HSE06 run on tetragonal PdMoO4 (P4_2/m, tetragonal) finished: calculated minimum direct band gap = 2.89 eV, density = 2.96 g/cm^3, energy relative to competing phases = 8 meV atom⁻¹
r2SCAN run on cubic Mg2CdIn (Fm-3m, cubic) finished: volume = 22 Å3/atom